Calculations on a Ga atom (with a share of the trapped electrons; neighbours O at 1.82, 1.91, 2.02 and 2.03 Å; nearest metal In at 2.85 Å; 1.67 Å from the defect) at an O vacancy (charge 0; the missing O was bonded to 1 In, 1 Ga and 2 Zn; nearest metals Ga at 1.7 Å, In at 1.8 Å, Zn at 1.9 Å, Zn at 2.8 Å and Zn at 2.9 Å) in a-In–Ga–Zn–O with cation ratio In:Ga:Zn = 5:1:6 with LAK ΔSCF on r²SCAN geometries (remark: not checked against measurements; a learned potential made the glass) yield a XPS chemical shift ΔEb of the Ga 2p level relative to its mean in the defect-free film of -0.44 eV. Calculations on a Ga atom (neighbours O at 1.84, 1.90, 1.91, 1.97 and 2.15 Å; nearest metal Zn at 2.93 Å) in a-InGaZnO₄ (cooling rate 270 K/ps) (defect-free quenched configuration #3) with HSE06 ΔSCF on r²SCAN geometries (remark: not checked against measurements; a learned potential made the glass) yield a XPS chemical shift ΔEb of the Ga 2p level relative to its mean in the defect-free film of -0.18 eV. Calculations on the Li interstitial in ZB gallium monoarsenide (charge +1, atom: Ga with 4 As at 2.44 to 2.50 Å and 1 Li at 2.89 Å, 2.9 Å from the defect) with HSE06 ΔSCF on r²SCAN geometries (remark: such values missed their lab check, which had only other elements; one k-point can split like atoms by about 0.3 eV) yield a change in gallium 2p binding energy from its perfect-crystal value of 0.33 eV. With r²SCAN ΔSCF on HSE06 geometries, we obtain for a Ga atom (bonded to 4 O at 1.82 to 1.95 Å; 2.5 Å from the defect's centre; 5.1 Å into the amorphous InGa3Zn2O8 from the interface) at an O vacancy (charge +2; 4.1 Å into the amorphous InGa3Zn2O8 from the interface) in a stack of amorphous HfO2 on amorphous InGa3Zn2O8 (remark: atoms' shifts narrowly missed their lab check; one small model of the interface; includes a wider rearrangement of the stack; atoms move off their sites) a Ga 2p BE shift vs. the same atom without the defect of 0.69 eV. With r²SCAN ΔSCF on HSE06 geometries, we obtain for a Ga atom (bonded to 4 O at 1.81 to 1.93 Å; 3.2 Å from the defect's centre; 3.6 Å into the amorphous InGaZnO4 from the interface) at an O vacancy (charge +2; 1.3 Å into the amorphous InGaZnO4 from the interface) in a stack of amorphous InGaZnO₄ with an amorphous SiO₂ overlayer (remark: atoms' shifts narrowly missed their lab check; one small model of the interface; includes a wider rearrangement of the stack; atoms move off their sites) a Ga 2p BE shift vs. the same atom without the defect of 0.60 eV. Calculations on a Ga atom (with a share of the trapped electrons; neighbours O at 1.90, 1.94, 2.07 and 2.34 Å; nearest metal Ga at 2.46 Å; 1.66 Å from the defect) at an O vacancy (charge 0; the missing O was bonded to 3 Ga; nearest metals Ga at 1.1 Å, Ga at 1.7 Å, Ga at 2.6 Å, Ga at 3.1 Å and Ga at 3.5 Å) in amorphous Ga2O3 with r²SCAN ΔSCF (remark: not checked against measurements; a learned potential made the glass) yield a XPS chemical shift ΔEb of the Ga 2p level relative to its mean in the defect-free film of 0.03 eV. With HSE06 ΔSCF on r²SCAN geometries, we obtain for a Ga atom (neighbours O at 1.83, 1.96, 1.98 and 2.05 Å; H at 1.67 Å; nearest metal Zn at 2.99 Å; 1.67 Å from the defect) at an O vacancy holding one H (charge -1; as H on metal; the missing O was bonded to 3 Ga; nearest metals Ga at 1.8 Å, Ga at 2.0 Å, Ga at 2.3 Å, In at 2.8 Å and Ga at 2.9 Å) in a-In–Ga–Zn–O with cation ratio In:Ga:Zn = 1:4:1 (remark: not checked against measurements; a learned potential made the glass; metals trap two of the electrons, and in HSE06 such forms are almost never as stable as charge +1; includes a lasting rearrangement of the glass; without the cell's charged background, about 0.2 eV higher per unit of positive charge) a XPS chemical shift ΔEb of the Ga 2p level relative to its mean in the defect-free film of 0.35 eV. With PBEsol ΔSCF on r²SCAN geometries, we obtain for an As-for-Ga substitution in cubic gallium monophosphide (charge 0, atom: Ga with 4 P at 2.36 Å, 3.9 Å from the defect) (remark: such values missed their lab check, which had only other elements) a change in gallium 2p binding energy from its perfect-crystal value of 0.04 eV. Calculations on a Ga atom (with a share of the trapped electrons; neighbours O at 1.88, 1.91, 1.98 and 2.15 Å; nearest metal In at 2.79 Å; 3.64 Å from the defect) at interstitial H (charge -1; as a hydroxyl; nearest metals Zn at 2.5 Å, Zn at 2.5 Å, Zn at 2.5 Å, Ga at 3.2 Å and Ga at 3.2 Å) in a-In–Ga–Zn–O with cation ratio In:Ga:Zn = 1:2:1 with LAK ΔSCF on r²SCAN geometries (remark: not checked against measurements; a learned potential made the glass; metals trap two of the electrons, and in HSE06 such forms are almost never as stable as charge +1; includes a lasting rearrangement of the glass; without the cell's charged background, about 0.2 eV higher per unit of positive charge) yield a XPS chemical shift ΔEb of the Ga 2p level relative to its mean in the defect-free film of -0.41 eV. Calculations on a Ga atom (with a share of the trapped electrons; neighbours O at 1.86, 1.91 and 1.94 Å; nearest metal Zn at 2.38 Å; 1.71 Å from the defect) at an O vacancy (charge 0; the missing O was bonded to 2 In, 1 Ga and 1 Zn; nearest metals Ga at 1.7 Å, Zn at 1.7 Å, In at 2.5 Å, In at 3.0 Å and Ga at 3.5 Å) in a-In–Ga–Zn–O with cation ratio In:Ga:Zn = 5:1:3 with r²SCAN ΔSCF (remark: not checked against measurements; a learned potential made the glass) yield a XPS chemical shift ΔEb of the Ga 2p level relative to its mean in the defect-free film of -0.78 eV. Calculations on substitutional Ga adjacent to the H interstitial in diamond cubic elemental silicon (charge 0, atom: Ga with 1 H at 1.72 Å and 3 Si at 2.35 to 2.37 Å, part of the defect) with r²SCAN ΔSCF (remark: such values missed their lab check, which had only other elements; one k-point can split like atoms by about 0.3 eV) yield a Ga 2p core-level shift with respect to Ga_Si in the -1 charge state of 1.03 eV, an initial-state term of ΔEB(Ga 2p) (reference: Ga on the Si site, defect charge -1) of 0.90 eV and a final-state screening term in ΔEB(Ga 2p) relative to Ga_Si(q = -1) of 0.13 eV. Calculations on a Ga atom (bonded to 4 O at 1.81 to 1.90 Å; 0.5 Å into the amorphous InGa3Zn2O8 from the interface) in a stack of amorphous InGa₃Zn₂O₈ with an amorphous Al₂O₃ overlayer with PBEsol ΔSCF on HSE06 geometries (remark: atoms' shifts narrowly missed their lab check; one small model of the interface) yield a Ga 2p binding energy shift relative to the average inside the amorphous InGa₃Zn₂O₈ of 0.13 eV, a Ga 2p binding-energy shift in the initial-state approximation, referenced to the mean line inside the amorphous InGa₃Zn₂O₈ layer of 0.08 eV and a final-state (relaxation) component of the Ga 2p chemical shift referenced to the mean peak position inside the amorphous InGa₃Zn₂O₈ of 0.05 eV.